DFT results

- Se on S's site in free-standing monolayer GeS (puckered): HSE (remark: such sites, shapes and spins missed their lab check) net spin moment (charge -2) 0.0 μB, distance from the Se atom to its nearest neighbour, Ge (charge -2) 2.51 Å, Bader charge of the Se atom (charge -2) -0.75 e
- amorphous In-Ga-O with In:Ga = 1:2, In atom (bonded to 5 O; to 6 O without the defect; 3.31 Å from the defect) at interstitial H (charge -1; as a hydroxyl; nearest metals Ga at 2.3 Å, Ga at 2.4 Å, Ga at 2.6 Å, Ga at 3.0 Å and In at 3.3 Å): HSE06 on r2SCAN geometries (remark: such values missed their lab check, which had only other elements; a learned potential made the glass; metals trap two of the electrons, and in HSE06 such forms are almost never as stable as charge +1) quadrupole coupling C_Q of ¹¹⁵In 349 MHz